Calculated properties

Formula; Space group; System; Theory; Result
ordered RbMg0.5Hg1.5F6; No. 166; -; r²SCAN; "Curie point temperature 138 K; spin wave stiffness D 481 meV Å²; A_ex 1.1 pJ/m"
bismuth orthoborate; No. 14; Sn_Bi, at the defect's most favorable μ limit; r2SCAN with HSE06 band edges; formation energy at the VBM for charge state +1 -0.62 eV
manganese(II) telluride; No. 216; -; r2SCAN+rVV10; "rms vibrational amplitude of manganese along a single axis at T = 0 K 0.054 Å; rms vibrational amplitude of tellurium along a single axis at T = 0 K 0.045 Å"
ordered Sr0.25Ca0.75Au; No. 123; 197Au Mössbauer spectrum; r²SCAN; "ΔE_Q(Au) 0.44 mm/s; main component V_zz of the EFG tensor at Au 3.93 ×10²¹ V/m²; quadrupole asymmetry parameter for gold 0.58"